Computed values

Within PET-MAD, by classical dynamics, Li7 O6 Ta1 (P1, no. 1) (element: Li, temperature: 600, vacancies: 0) is found to have a log10 of Li's tracer diffusion coefficient (or its upper limit) at 600 K in the perfect crystal, in dynamics under a universal potential of -6.41 cm²/s, a log10 of Li's ionic conductivity (or its upper limit) at 600 K in the perfect crystal, in dynamics under a universal potential of -0.91 S/cm and an activation energy of Li's diffusion in the perfect crystal, in dynamics under a universal potential of 0.41 eV.